Calculated properties

crystal; space group; system; method; result; measured
Cu3AsS3; P2_13, cubic; -; DFT-r2SCAN; computed direct band gap 1.48 eV; Cu3AsS3 (I-43m): band gap = 1.0 eV (approximate)
Ba10Mn6O25; P-6, hexagonal; temperature: 300; Boltzmann equation in PET-OMat, on a structure that the potential relaxed and DFT didn't; average phonon linewidth as a percentage of frequency at 300 K from a BTE calculation with a machine learning potential (MLP) 30.60 %; -
Sc2HfS4; C2/m, monoclinic; -; DFT-r2SCAN; "ratio of the second-largest to the largest principal plasma energy 0.99; flat-surface absorptance averaged over the solar spectrum 54 %; visible light transmittance of a film 200 nm thick 5 %; −ε′/ε″ (555 nm) 0.00; optical reflectivity at a wavelength of 555 nm 15 %; polarization contrast in reflectance at 555 nm 17 points"; -
Ag6TeO12; R-3, rhombohedral; -; DFT-r2SCAN; net magnetic moment μ 0.00 μB/atom; -
Gd2SbO2; Cmce, orthorhombic; temperature: 300; Boltzmann equation in the hybrid HSE06; "mean phonon Γ/ω (HSE06, 300 K) 1.3 %; κC/(κP + κC) at 300 K (phonon BTE, HSE06) 6.31 %"; -
Y2Rh; I4/mmm, tetragonal; -; DFT-r2SCAN; computed energy gap 0.00 eV; -
RbSi3As3; Pmn21; -; an optimally tuned hybrid (PBE-based, with a spin-orbit correction); computed direct–fundamental bandgap difference (optimally tuned hybrid functional) 0.01 eV; -
ZrNbCu; P4/nmm; -; DFT-r2SCAN; ΔEf -0.07 eV per atom; -
RuBe3; I4/mmm; -; r²SCAN, with independent particles; "k_film(193 nm) 2.25; index of refraction of the film at 193 nm 2.13; film thickness required to reach an optical density of 3 at 193 nm 47 nm"; -
AlNbO3; Pca21; -; DFT-r2SCAN; bulk modulus 154 GPa; -
iron palladium (FePd); P4/nmm, tetragonal; (001) surface plane; DFT-r2SCAN; WF 4.65 eV; -
tungsten dioxide (WO2); C2/c, monoclinic; -; r²SCAN+U; ΔEf -1.82 eV per atom; WO2 (P21/c): formation enthalpy = -137 kcal/mol
FeTiN2; R-3m, rhombohedral; -; DFT-r2SCAN; ΔEf -1.00 eV per atom; -
lanthanum tungsten nitride (LaWN3); R3c, rhombohedral; temperature: 300; derived from AMSET without the carriers' screening of phonons (r²SCAN's bands fitted to HSE06's, with spin-orbit coupling), and from the phonons' Boltzmann equation (r²SCAN); figure of merit zT at 600 K and optimal hole doping, with κl scaled from its 300 K value 0.19; -
copper titanate (CuTiO3); P-1, triclinic; -; HSEsol; computed energy gap 3.29 eV; -
CuMgHg2GaTe5; C2221; -; DFT-HSE06; computed direct band gap 1.06 eV; -